DFT results

Calculations on Br₉Cs₅Nb₂S₄ (space group Immm) with r2SCAN+rVV10 yield a Cs-projected mean phonon frequency of 57 cm-1, a Nb-projected mean phonon frequency of 217 cm-1, a S-projected mean phonon frequency of 281 cm-1 and a Br-projected mean phonon frequency of 99 cm-1.